Formula; Symmetry; Theory; Remark; Result
La2Ni3Rh; R-3m; r2SCAN meta-GGA; -; "shortest Ni–Ni bond length 2.57 Å; minimum Ni–Rh interatomic distance 2.66 Å; minimum La–Rh interatomic distance 3.02 Å"
K₄Pa₃TaN₈; R3̄m, no. 166; r2SCAN meta-GGA; -; "ab-plane effective electron mass 4.5 m_0; electron effective mass along c 3.3 m_0"
SrCoF4; I41/a; HSE06 hybrid DFT; -; computed direct band gap 5.66 eV
AgAu₅; Cmmm, no. 65; r2SCAN meta-GGA; metallic, and in good metals electrons carry most of the heat; "K/μ 6.60; P-wave velocity V_P 3.17 km s⁻¹; v_t 1.13 km s⁻¹; average sound velocity 1.28 km s⁻¹; Debye temperature 147 K; amorphous limit of the lattice thermal conductivity 0.45 W/m·K"
Sc₆SnS₄; Cmcm, no. 63; r2SCAN meta-GGA; -; "minimum Sc–S interatomic distance 2.50 Å; minimum Sc–Sn interatomic distance 2.92 Å"
LaCu₂Sn₂; C2/m, no. 12; r2SCAN meta-GGA; -; "CIELAB lightness 78; CIELAB a* -2; CIELAB yellow-blue coordinate b* 3; chroma (C*_ab) 4"
MnAgZn₆; P4/mmm, no. 123; r2SCAN meta-GGA; -; m(Mn) 3.58 Bohr magnetons
Sr₂Pt₃AuZn₄; P4̄m2, no. 115; r2SCAN meta-GGA; -; average volume per atom 20 A^3/atom
Li₂TaNbO₄; P6̄m2, no. 187; r2SCAN meta-GGA; -; average volume per atom 10 A^3/atom
BaSrTaN₃; C2/c, no. 15; r2SCAN meta-GGA; -; E(VB) − E(VB−1) 0.31 eV
Ba₇In₂Se₆F₈; C2/m, no. 12; r2SCAN meta-GGA; -; E(VB) − E(VB−1) 0.07 eV
C₁₀H₁₃NO; P2₁, no. 4; HSE06 hybrid DFT; -; "computed direct band gap 4.92 eV; computed band-gap energy (incl. SOC) 4.92 eV"